Crystal	Symmetry	Case	Method	Remark	Overall reaction energy per removed atom [eV]
crystalline AlF3	R-3c	etch reaction AlF3(s) + 3 C2H6(g) → Al(C2H5)3(g) + 3 HF(g)	HSE06-D3(BJ)//r2SCAN+rVV10	only r2SCAN+rVV10 has a lab check's verdict	9.01
fluorinated α-Al2O3(0001), with 15.3 F per nm²	-	reaction Al* + 3 F* + 2 THF(g) → Al vacancy + AlF3(THF)2(g) at a top Al atom (originally bonded to 3 O and 3 F), 1.37 nm² cell	HSE06-D3(BJ)//r2SCAN+rVV10	not checked against measurements	2.25
GaF3(01-12) at its fivefold site	-	reaction Ga* + 3 F* + 2 CH4(g) → Ga vacancy + GaF(CH3)2(g) + 2 HF(g) at a top Ga atom (originally bonded to 5 F), 2.01 nm² supercell	rev-vdW-DF2//r2SCAN+rVV10	r2SCAN+rVV10 missed its lab check on which materials etch	5.21
(100)-oriented HfF4 surface	-	reaction Hf* + 4 F* + 3 CF3COOH(g) → Hf vacancy + HfF(CF3COO)3(g) + 3 HF(g) at a top Hf atom (originally bonded to 6 F), 1.52 nm² supercell	ωB97M-V//r2SCAN+rVV10	r2SCAN+rVV10 missed its lab check on which materials etch	4.07
(100) surface of HfF4 with one extra HfF4 unit	-	reaction Hf* + 4 F* + 2 SiBr4(g) → HfF2Br2(g) + 2 SiFBr3(g) at the added Hf atom (originally bonded to 6 F), 1.52 nm² supercell	rev-vdW-DF2//r2SCAN+rVV10	r2SCAN+rVV10 missed its lab check on which materials etch	0.86
ScF3(100) at its fivefold site	-	reaction Sc* + 3 F* + CH4(g) → Sc vacancy + ScF2(CH3)(g) + HF(g) at a top Sc atom (originally bonded to 5 F), 1.62 nm² supercell	r2SCAN+rVV10	this method missed its lab check on which materials etch; the vacancy's form may be peculiar to r2SCAN+rVV10	8.07
crystalline LaF3	P-3c1	etch reaction LaF3(s) + 3 HI(g) → LaI3(g) + 3 HF(g)	HSE06-D3(BJ)//r2SCAN+rVV10	only r2SCAN+rVV10 has a lab check's verdict	4.32
(010)-oriented YF3 surface	-	reaction Y* + 3 F* + HI(g) → Y vacancy + YF2I(g) + HF(g) at a top Y atom (originally bonded to 8 F), 1.66 nm² supercell	r2SCAN+rVV10	this method missed its lab check on which materials etch	6.57